intermetallic Sc4RhPt2Zn [R-3m, No. 166] by PBEsol => ΔE_f -1.0 eV atom⁻¹
In3GaAl3N7 (indium gallium aluminum nitride) [Cm, No. 8] by vdW-DF (remark: doubtful: it includes the strain energy of another functional's geometry) => ΔE_f -0.7 eV atom⁻¹